Within PBEsol on HSE06 geometries, the Ir_Ga defect in gallium nitride (GaN) (charge -1, spin 3/2, about C3v symmetry, nucleus: Ga with 4 N at 1.91 to 1.95 Å, 3.25 Å from the atom with the most spin, mean of 3 alike) (remark: the isotropic part lacks core polarization) is found to have an isotropic ⁶⁹Ga hyperfine coupling a of 7.84 MHz and an axial ⁶⁹Ga hyperfine coupling b (A∥ = a + 2b) of -0.81 MHz.